Crystal & Symmetry & System & Functional & Result \\
\hline
CuCo & C2/m & - & DFT (PBE) & net magnetization 0.81 μB per atom \\
CuNa$_2$LiSe$_2$ & P-6m2 & +1% biaxial (0001) strain at constant perpendicular cell length & DFT (PBEsol) & lowest optical phonon frequency at Γ (imaginary shown as negative) 63.35 cm-1 \\